GGA-PBEsol predicts that Sr<sub>2</sub>BeSb<sub>2</sub> (Cmc2<sub>1</sub>, #36) has a Debye temperature (elastic) of 214.1 K. GGA-PBEsol predicts that TaNbW6 (Cmmm) has a Debye temperature (elastic) of 357.9 K. GGA-PBEsol predicts that ScMo<sub>5</sub> (Cmmm, #65) has a Debye temperature (elastic) of 431.8 K. GGA-PBEsol gives Cd2SnSiAs4 (I-4) a Debye temperature (elastic) of 252.6 K. GGA-PBEsol predicts that MgY<sub>2</sub>Ag (P4/mmm, #123) has a Debye temperature (elastic) of 264.6 K. r²SCAN gives TaWNb<sub>4</sub> (Cmmm, #65) a Debye temperature (elastic) of 237.4 K. GGA-PBEsol predicts that BaAuIn (P-6m2, #187) has a Debye temperature (elastic) of 140.1 K. GGA-PBEsol predicts that LaSi2TaO8 (I-4) has a Debye temperature (elastic) of 485.3 K. HSE predicts that InB3P3Sb (P3m1) has a Debye temperature (elastic) of 502.1 K. GGA-PBEsol gives CaBi2ZrO6 (R-3) a Debye temperature (elastic) of 349.7 K. HISS gives Zr2TaNbGe2 (Immm) a Debye temperature (elastic) of 386.3 K. r²SCAN predicts that Zr<sub>4</sub>CN<sub>3</sub> (Cmmm, #65) has a Debye temperature (elastic) of 694.7 K.